With PET-MAD-S 1.6 (machine-learned potential), we obtain for cubic BAs [F-43m] (+3% uniaxial strain along [001]) a strain energy of 8.909 meV per atom and an axial stress under uniaxial loading (tensile positive) of 6.908 GPa.
With r2SCAN, we obtain for PtTe5 [Cmmm] (at 1.5 GPa) an average DOS within approximately ±0.2 eV of the Fermi level of 0.306 states/eV per atom.